First-principles data

Within PET-MAD-S 1.6 (machine-learned potential), cubic ScYF$_{6}$ (#225) (remark: without LO-TO splitting) is found to have a maximum zone-center phonon frequency (no LO-TO splitting) of 618 cm-1.

Nb2Cr3Mo (R-3m) (+1% biaxial strain in the (0001) plane, other dimensions held) was studied in r²SCAN (remark: without LO-TO splitting), where its maximum zone-center phonon frequency (no LO-TO splitting) equals 380 cm-1.

Within HSE12s, TiTaGe (I4/mmm) (remark: without LO-TO splitting) is found to have a maximum zone-center phonon frequency (no LO-TO splitting) of 286 cm-1.

Within GGA-PBEsol, monoclinic Y$_{3}$LaSb$_{2}$Se$_{2}$ (#6) (remark: without LO-TO splitting) is found to have a maximum zone-center phonon frequency (no LO-TO splitting) of 192 cm-1.

Within SevenNet-0 (machine-learned potential), cubic IrFe$_{3}$ (#223) (remark: without LO-TO splitting) is found to have a maximum zone-center phonon frequency (no LO-TO splitting) of 322 cm-1.

Within PET-OMAD-S (machine-learned potential), TiIrRhCu (Pmmm) (remark: without LO-TO splitting) is found to have a maximum zone-center phonon frequency (no LO-TO splitting) of 233 cm-1.

Within r²SCAN, FeGaSn (F-43m) (remark: not the ground state; doubtful; without LO-TO splitting) is found to have a maximum zone-center phonon frequency (no LO-TO splitting) of 206 cm-1.

Within r²SCAN, tetragonal AlNi$_{2}$Mg (#123) (+1.5% uniaxial strain along [110]) (remark: without LO-TO splitting) is found to have a maximum zone-center phonon frequency (no LO-TO splitting) of 333 cm-1.

MgGeP2O8 (C2/m) (+1% uniaxial strain along [001]) was studied in GGA-PBEsol (remark: without LO-TO splitting), where its maximum zone-center phonon frequency (no LO-TO splitting) equals 1219 cm-1.

tetragonal ZnCuAgSiTe$_{4}$ (#82) was studied in GGA-PBEsol (remark: without LO-TO splitting), where its maximum zone-center phonon frequency (no LO-TO splitting) equals 337 cm-1.

Within GGA-PBEsol, tetragonal Li$_{2}$ScSb (#123) (remark: without LO-TO splitting) is found to have a maximum zone-center phonon frequency (no LO-TO splitting) of 358 cm-1.

B2AsN (P-4m2) (+1% biaxial strain in the (001) plane) was studied in LDA (remark: without LO-TO splitting), where its maximum zone-center phonon frequency (no LO-TO splitting) equals 840 cm-1.